Calculated properties

Crystal; Space group; Theory; Remark; Result; experiment
hexagonal BN(0001)/orthorhombic GeSe(100); -; r2SCAN+rVV10 with HSE06 band edges; -; "ΔEv (BN relative to GeSe) -1.79 eV; ΔEc (BN relative to GeSe) 2.39 eV"; -
zircon-type GdVO4(100)/trigonal Mg3Nb6O11(10-10); -; r2SCAN+rVV10 with HSE06 band edges; 4f levels left out; "ΔEv (GdVO4 relative to Mg3Nb6O11) -3.69 eV; ΔEc (GdVO4 relative to Mg3Nb6O11) -0.412 eV"; -
trigonal CaCd2Sb2(10-11)/rock-salt MgO(100); -; r2SCAN+rVV10 with HSE06 band edges; -; "ΔEv (CaCd2Sb2 relative to MgO) 3.12 eV; ΔEc (CaCd2Sb2 relative to MgO) -3.00 eV"; -
perovskite Ti3AlN(110) grown on cubic Mo3Ga(110), fit 2; -; r2SCAN+rVV10; -; "interface separation energy 4.82 J m⁻²; d_min (film–substrate) 2.45 Å; contact potential difference -0.495 eV"; -
monolayer BiOI on Co(10-10); -; r2SCAN+rVV10 with HSE06 band edges; this method failed a lab check: a barrier's change between two contacts, against spectra; "Schottky barrier Φn -0.552 eV; Schottky barrier Φp 2.61 eV"; -
tetragonal La2O2Te(101)/cubic CaS(100), fit 2; -; r2SCAN+rVV10 with HSE06 band edges; -; "ΔEv (La2O2Te relative to CaS) 1.04 eV; ΔEc (La2O2Te relative to CaS) 0.264 eV"; -
half-Heusler VFeSb(110)/triclinic HfZrO4(101) [baddeleyite (-101)]; -; r2SCAN+rVV10 with HSE06 band edges; -; "ΔEv (VFeSb relative to HfZrO4) 3.33 eV; ΔEc (VFeSb relative to HfZrO4) -0.597 eV"; -
cubic InP(110) grown on hexagonal Ba4Ta2O9(10-10); -; r2SCAN+rVV10; -; "interface separation energy 0.713 J m⁻²; d_min (film–substrate) 2.14 Å; interface dipole 2.04 eV"; -
hexagonal Zr2GeTe; P63/mmc, No. 194; r²SCAN; -; "energy released on reaction with solid magnesium 0.58 eV per Mg atom; first-step mass gain due to Mg uptake 4.2 %"; -
amorphous ZrO2 in contact with GaN; -; r2SCAN with hybrid band edges; "a learned potential made the glass; this method failed a lab check: barrier for electrons"; conduction band offset (ZrO2 relative to GaN) 1.15 eV; the interface of GaN with ZrO2: conduction band offset 1.2 eV (ZrO2's edge is the higher, film, ZrO2 by atomic layer deposition, XPS)
Pm-3m NdZn(111) on R-3m LiRhO2(0001); -; r2SCAN+rVV10; this method failed a lab check: work of separation; interface separation energy 1.73 J m⁻²; -
P-4m2 CdZnTe2(100) [zincblende (110)] on R-3m CaCN2(01-12); -; r2SCAN+rVV10; -; "interface separation energy 0.346 J m⁻²; d_min (film–substrate) 2.07 Å; interface dipole 0.939 eV"; -
body-centered tetragonal In(110) grown on rhombohedral KPrTe2(10-14); -; r2SCAN+rVV10; -; "d_min (film–substrate) 3.51 Å; interface dipole 0.232 eV"; -
monoclinic ZrTe3(001) grown on cubic TlBr(100); -; r2SCAN+rVV10; this method failed a lab check: work of separation; interface separation energy 0.255 J m⁻²; -
orthorhombic RbO(001)/cubic BaSnO3(110); -; r2SCAN+rVV10 with HSE06 band edges; -; "ΔEv (RbO relative to BaSnO3) 2.40 eV; ΔEc (RbO relative to BaSnO3) 3.31 eV"; -
cubic Li2S(111) grown on fluorite ThO2(111); -; r2SCAN+rVV10; -; "interface separation energy 1.39 J m⁻²; d_min (film–substrate) 1.84 Å; interface dipole -0.793 eV"; -
SiO2(101) (P41212)/cubic HfO2(111), fit 2; -; r2SCAN+rVV10 with HSE06 band edges; -; "ΔEv (SiO2 relative to HfO2) -0.186 eV; ΔEc (SiO2 relative to HfO2) 1.94 eV"; -
orthorhombic Co2Si(100) grown on hcp Lu(10-10); -; r2SCAN+rVV10; -; "interface separation energy 4.50 J m⁻²; d_min (film–substrate) 2.34 Å; contact potential difference 0.399 eV"; -
P-3m1 HfS2(0001) on Pnnm InS(101); -; r2SCAN+rVV10; -; "interface separation energy 0.369 J m⁻²; d_min (film–substrate) 3.10 Å; interface dipole -0.0395 eV"; -
ferroelectric lithium niobate; -; r²SCAN; -; "adhesion work on the Pd(001) surface (r2SCAN meta-GGA) 0.66 J m⁻²; interfacial energy with Pd(001) (r2SCAN) 2.27 J m⁻²; r2SCAN wetting ratio with Pd(001) 0.19"; -
Cd0.8125Zn0.1875Se/Zn0.4375Cd0.0625Mg0.5S0.5Se0.5 heterostructure, coherently strained to (001)-oriented InP; -; HSE06 + spin-orbit coupling; -; "ΔEc (Zn0.4375Cd0.0625Mg0.5S0.5Se0.5 relative to Cd0.8125Zn0.1875Se) 0.910 eV; ΔEv (Cd0.8125Zn0.1875Se relative to Zn0.4375Cd0.0625Mg0.5S0.5Se0.5) 0.583 eV; theoretical bandgap of Cd0.8125Zn0.1875Se 1.46 eV; theoretical bandgap of Zn0.4375Cd0.0625Mg0.5S0.5Se0.5 2.95 eV"; -
bcc Nb(110) grown on tetragonal TeO2(101), fit 2; -; r2SCAN+rVV10; this method failed a lab check: work of separation; interface separation energy 3.16 J m⁻²; -
Pnma PdSi(011) on Cccm SrGa2Te4(010); -; r2SCAN+rVV10; this method failed a lab check: work of separation; interface separation energy 0.720 J m⁻²; -
Immm Nb3B4(001) on Pnma SnSe(100); -; r2SCAN+rVV10; this method failed a lab check: work of separation; interface separation energy 2.05 J m⁻²; -